First-principles data

Formula & System & Theory & Remark & Monolayer thickness (top atom of the uncoated surface to top atom of the molecules, excluding H) [angstrom] \\
\hline
clean α-Al2O3(1-102) surface & ordered monolayer of the alcohol C8H18O (R-OH → RO* + H*, R = octyl, H* on a surface anion), 4.11 molecules per nm², 1 per cell & rev-vdW-DF2 & this kind of calculation missed its lab check & 8.5 \\
bare tetragonal SrTiO3(001), TiO2-ended & ordered monolayer of the carboxylic acid C9H18O2 (R-COOH → RCOO* + H*, R = octyl, H* on a surface anion), 3.3 molecules per nm², 1 per cell & rev-vdW-DF2 & this kind of calculation missed its lab check & 8.4 \\
pristine Au(111) & ordered monolayer of the carboxylic acid C13H10O2 (R-COOH → RCOO* + ½ H2, R = biphenyl-4-yl), 3.43 molecules per nm², 1 per cell & rev-vdW-DF2 & this kind of calculation missed its lab check; without the herringbone reconstruction & 8.9 \\
unpassivated (110) face of rutile-structured SnO2 & ordered monolayer of the thiol C7H8S (R-SH → RS* + H*, R = benzyl, H* on a surface anion), 4.66 molecules per nm², 2 per cell & rev-vdW-DF2 & this kind of calculation missed its lab check; sensitive to the slab's thickness & 6.1 \\
pristine Al(111) & ordered monolayer of the alkyne C6H10 (R-C≡CH → RCC* + ½ H2, R = butyl), 4.15 molecules per nm², 2 per cell & rev-vdW-DF2 & this kind of calculation missed its lab check & 5.8 \\
adsorbate-free NiAl(110) & ordered monolayer of the alkyne C8H6 (R-C≡CH → RCC* + ½ H2, R = phenyl), 3.46 molecules per nm², 2 per cell & rev-vdW-DF2 & this kind of calculation missed its lab check & 5.6 \\
adsorbate-free RuAl(110) & ordered monolayer of the carboxylic acid C12H24O3 (R-COOH → RCOO* + ½ H2, R = 11-hydroxyundecyl), 3.19 molecules per nm², 2 per cell & rev-vdW-DF2 & this kind of calculation missed its lab check; r2SCAN+rVV10's magnetism here may be an artefact & 10.8 \\
bare monoclinic ZrO2(-111) & ordered monolayer of the thiol C11H24OS (R-SH → RS* + H*, R = 11-hydroxyundecyl, H* on a surface anion), 4.51 molecules per nm², 2 per cell & rev-vdW-DF2 & this kind of calculation missed its lab check; protons moved, so the layer isn't quite the equation's product & 13.0 \\
pristine Ti(0001) & ordered monolayer of the thiol C10H5F17S (R-SH → RS* + ½ H2, R = 1H,1H,2H,2H-perfluorodecyl), 2.69 molecules per nm², 1 per cell & rev-vdW-DF2 & this kind of calculation missed its lab check; r2SCAN+rVV10's magnetism here may be an artefact; without spin, though the layer may be magnetic & 11.6 \\
adsorbate-free ZrN(100) & ordered monolayer of the thiol C18H38S (R-SH → RS* + ½ H2, R = octadecyl), 4.77 molecules per nm², 1 per cell & rev-vdW-DF2 & this kind of calculation missed its lab check & 22.4 \\
pristine Ag(111) & ordered monolayer of the carboxylic acid C7H5F9O2 (R-COOH → RCOO* + ½ H2, R = 1H,1H,2H,2H-perfluorohexyl), 3.47 molecules per nm², 1 per cell & rev-vdW-DF2 & this kind of calculation missed its lab check & 9.8 \\
adsorbate-free TiN(100) & ordered monolayer of the carboxylic acid C12H24O3 (R-COOH → RCOO* + ½ H2, R = 11-hydroxyundecyl), 3.74 molecules per nm², 1 per cell & rev-vdW-DF2 & this kind of calculation missed its lab check & 12.3 \\
pristine Rh(111) & ordered monolayer of the phosphonic acid C12H11O3P (R-PO(OH)2 → RPO3H* + ½ H2, R = biphenyl-4-yl), 4.02 molecules per nm², 2 per cell & rev-vdW-DF2 & this kind of calculation missed its lab check & 10.5 \\
bare Re(0001) & ordered monolayer of the phosphonic acid C8H19O3P (R-PO(OH)2 → RPO3H* + ½ H2, R = octyl), 5.08 molecules per nm², 1 per cell & rev-vdW-DF2 & this kind of calculation missed its lab check & 11.8 \\
pristine Ir(111) & ordered monolayer of the carboxylic acid C9H18O2 (R-COOH → RCOO* + ½ H2, R = octyl), 3.93 molecules per nm², 1 per cell & rev-vdW-DF2 & this kind of calculation missed its lab check & 10.0 \\
pristine Pt(111) & ordered monolayer of the carboxylic acid C11H5F17O2 (R-COOH → RCOO* + ½ H2, R = 1H,1H,2H,2H-perfluorodecyl), 3 molecules per nm², 1 per cell & rev-vdW-DF2 & this kind of calculation missed its lab check & 13.0 \\